Ag4Zn2Al [Cmmm], substitutional indium on the aluminum site (In_Al), sublattice concentration 1/4 by LDA (remark: doubtful: it includes the strain energy of another functional's geometry) -> substitution energy 0.41 eV